Simulation summary

Within DFT (r2SCAN), lithium bromide (P63/mmc, No. 194) is found to have a bulk modulus B of 28 GPa. Measurements on LiBr (rocksalt, Fm-3m) find a bulk modulus of 23.8 GPa (293 K).